DFT results

HfTe4V (P-3m1), SL with (m, n) = (1, 1) by rVV10 -> computed band gap E_g 0.00 eV
cubic calcium metagermanate perovskite by PBEsol (remark: doubtful) -> hole conductivity effective mass (directional harmonic mean) 0.904 m0
CCrHfN (Pmma), SL with (m, n) = (2, 2) by PBEsol+DMFT -> computed band gap E_g 0.00 eV
MgS2Zn (P3m1), SL with (m, n) = (3, 3) by mTASK -> hole conductivity effective mass (directional harmonic mean) 0.722 m0
Cr3Ge2Mo3 (R-3), SL with (m, n) = (2, 2) by PBEsol -> formation energy per atom -0.14 eV atom⁻¹
Y2PdAl (Amm2) by PET-OMat-S (machine-learned potential) -> Hill shear modulus 14.76 GPa, modulus of elasticity (Hill average) 41.17 GPa, ω_max(Γ) of the simulation cell 266.3 cm-1, Poisson's ratio (Hill) 0.395, longitudinal sound velocity v_l (polycrystalline) 3.951 km s⁻¹, v_t (polycrystal) 1.648 km s⁻¹
Ge2SSeSn2Te2 (Pm), SL with (m, n) = (1, 1) by r2SCAN (remark: doubtful) -> hole conductivity effective mass (directional harmonic mean) 0.202 m0
CaCu2LaSi4 (Amm2) by WC -> DOS near E_F (about ±0.4 eV) 0.318 states/eV per atom